Formula	Space group	Functional	⟨V_Bader⟩(La) [Å^3]	⟨V_Bader⟩(Mg) [Å^3]
LaMg3	P63/mmc	r2SCAN	31.4	26.3